First-principles data

Formula & Symmetry & Case & measured & Method & Remark & Calculated bandgap [eV] \\
\hline
Al2PAs(11-20) surface & No. 156 & thickness t = 7.9 Å & - & GGA-PBE & - & 1.83 \\
monoclinic ZrO2 & P21/c & (001) surface, 5.3 Å film & bulk ZrO2 (monoclinic, P21/c): band gap 5.83 eV (direct) & HSE & doubtful: the cells may differ in a second way, such as a distortion that only some of them made, so their differences needn't come from the stated change & 5.47 \\